According to transition-state theory on RPBE//r2SCAN+rVV10, the reaction SiH3CH3(g) → SiH2CH3* + H* (dissociative adsorption; SiH2CH3 goes to the Ge atom and H to the Si atom) at the two atoms of one dimer (bare Si and bare Ge) on clean Si$_{0.5}$Ge$_{0.5}$(001)-(2×1) at the in-plane lattice constant of Si (−2.0% strain) (2.36 nm² cell) (remark: r2SCAN+rVV10 missed its lab check on barriers; one random arrangement of the alloy) has a base-10 logarithm of the per-site rate (s⁻¹, per free site) of barrier crossing from the gas at 1 Torr and 400 °C of -1.5, a base-10 logarithm of the per-site rate (s⁻¹, per free site) of barrier crossing from the gas at 1 Torr and 600 °C of -0.6, a base-10 logarithm of the per-site rate (s⁻¹, per free site) of barrier crossing from the gas at 1 Torr and 800 °C of 0.0 and a base-10 logarithm of the per-site rate (s⁻¹, per free site) of barrier crossing from the gas at 1 Torr and 1000 °C of 0.5. According to transition-state theory on rev-vdW-DF2//r2SCAN+rVV10, the reaction O-GaEt2* + H2 → O-GaHEt* + C2H6 (co-reactant's ligand exchange; following O-H* + GaEt3 → O-GaEt2* + C2H6; the grafted Ga is bonded to one O and one OH of the surface) on α-cristobalite SiO$_{2}$(101) at a hydroxyl coverage of 4.9 nm⁻² (one OH per silanol Si) (1.63 nm² cell) (remark: r2SCAN+rVV10 missed its lab check on barriers) has a log10 reaction rate (s⁻¹ per free site, from the gas, 1 Torr, 100 °C) of -19.7, a log10 reaction rate (s⁻¹ per free site, from the gas, 1 Torr, 200 °C) of -14.6, a log10 reaction rate (s⁻¹ per free site, from the gas, 1 Torr, 300 °C) of -11.3 and a log10 reaction rate (s⁻¹ per free site, from the gas, 1 Torr, 400 °C) of -8.9.